First-principles data

Compound; Symmetry; System; Theory; Result
GeSiN2O; Pmm2; neutral Si-on-Ge antisite, 40-atom cell, from the pure elements; MACE-MPA-0 (machine-learned potential); formation enthalpy -2.75 eV
Rh₈W₃V; C2/m; -; PBEsol+DMFT; "largest lasting magnetic moment of any d shell in the paramagnetic regime 0.241 μB; largest instantaneous d-electron local moment 1.824 μB; m*/m_band 1.125"